Crystal	Case	Method	Remark	Surface density of contacts between the film's O and the electrode's Au [per nm²]	Minimum distance between O in the film and Au in the electrode [Å]	Average O–Au contact length (O in the film, Au in the electrode) [Å]	Surface density of contacts between the film's Hf and the electrode's Au [per nm²]	Minimum distance between Hf in the film and Au in the electrode [Å]	Average Hf–Au contact length (Hf in the film, Au in the electrode) [Å]
polar o-phase (Pca21) HfO2 (111) layer between two grounded Au (111) contacts	6 cation planes thick, fcc Au strained to fit the film, abrupt single-domain model, polarization counted from cubic fluorite, at the interface that the polarization points toward	r2SCAN+rVV10	not checked against measurements; the electrode is strained by up to 7.7%; an electrode reconstructed	2.2	2.38	2.38	13.4	3.04	3.32